Computed values

| Formula | Space group | Theory | Result |
|---|---|---|---|
| Ti2GaS | R3m, #160 | SevenNet-l3i5 (machine-learned potential) | shear modulus (VRH average) 39.82 GPa; isotropic Young's modulus in the Voigt–Reuss–Hill (VRH) scheme 107.6 GPa; C11 165.5 GPa; C12 102.5 GPa; C13 102.5 GPa; C33 142.6 GPa |
| KSrBi | F-43m, #216 | DFT-PBEsol | shear modulus (VRH average) 10.62 GPa; isotropic Young's modulus in the Voigt–Reuss–Hill (VRH) scheme 27.16 GPa; C11 37.49 GPa; C12 11.92 GPa; C44 9.38 GPa |
| Cd6HfO8 | Fm-3m, #225 | DFT-PBEsol | shear modulus (VRH average) 43.65 GPa; isotropic Young's modulus in the Voigt–Reuss–Hill (VRH) scheme 117.4 GPa; C11 181.2 GPa; C12 97.76 GPa; C44 45.00 GPa; VRH Poisson's ratio 0.344 |
| Zr3As | Pm-3n, #223 | PET-OMat-S (machine-learned potential) | shear modulus (VRH average) 34.52 GPa; isotropic Young's modulus in the Voigt–Reuss–Hill (VRH) scheme 92.84 GPa; C11 198.5 GPa; C12 50.18 GPa; C44 19.52 GPa; VRH Poisson's ratio 0.345 |
| PdNiIn3 | P3m1, #156 | PET-OMat-S (machine-learned potential) | shear modulus (VRH average) 38.37 GPa; isotropic Young's modulus in the Voigt–Reuss–Hill (VRH) scheme 100.6 GPa; C11 128.0 GPa; C12 66.68 GPa; C13 60.38 GPa; C33 175.0 GPa |
| Rb3Sc2AlSb3H3 | R3 | PET-OMat-S (machine-learned potential) | shear modulus (VRH average) 7.17 GPa; isotropic Young's modulus in the Voigt–Reuss–Hill (VRH) scheme 19.29 GPa; highest zone-center phonon frequency of the computed cell 1535 1/cm; mixing enthalpy with respect to P3m1 RbScSbH and P3m1 RbAlSbH 14.04 meV/atom; VRH Poisson's ratio 0.344; longitudinal sound speed in the polycrystalline material 3.010 km s⁻¹ |
| Pd7Zn | I4/mmm | GFN1-xTB (tight binding) | shear modulus (VRH average) 13.57 GPa; isotropic Young's modulus in the Voigt–Reuss–Hill (VRH) scheme 39.20 GPa; C11 128.6 GPa; C12 123.0 GPa; C13 110.3 GPa; C33 126.6 GPa |
| AuNiSb2 | P-3m1, #164 | SevenNet-0 (machine-learned potential) | shear modulus (VRH average) 18.43 GPa; isotropic Young's modulus in the Voigt–Reuss–Hill (VRH) scheme 51.72 GPa; C11 116.0 GPa; C12 77.49 GPa; C13 74.17 GPa; C33 120.1 GPa |
| BaCu2Al3 | P6/mmm, #191 | PET-OMAD-S (machine-learned potential) | shear modulus (VRH average) 41.21 GPa; isotropic Young's modulus in the Voigt–Reuss–Hill (VRH) scheme 103.9 GPa; C11 115.6 GPa; C12 37.00 GPa; C13 57.59 GPa; C33 119.8 GPa |
| Mg2Zr2Cd | I4/mmm, #139 | MACE-MPA-0 (machine-learned potential) | shear modulus (VRH average) 28.30 GPa; isotropic Young's modulus in the Voigt–Reuss–Hill (VRH) scheme 73.64 GPa; C11 97.15 GPa; C12 43.60 GPa; C13 53.53 GPa; C33 66.70 GPa |
| ScPtP | P-6m2, #187 | PET-OMAD-S (machine-learned potential) | shear modulus (VRH average) 48.85 GPa; isotropic Young's modulus in the Voigt–Reuss–Hill (VRH) scheme 129.9 GPa; C11 287.0 GPa; C12 191.7 GPa; C13 89.51 GPa; C33 97.53 GPa |
| ordered HgS0.6Te0.4 | R3m, #160 | DFT-PBEsol | shear modulus (VRH average) 14.13 GPa; isotropic Young's modulus in the Voigt–Reuss–Hill (VRH) scheme 38.73 GPa; C11 73.17 GPa; C12 38.87 GPa; C13 35.57 GPa; C33 81.92 GPa |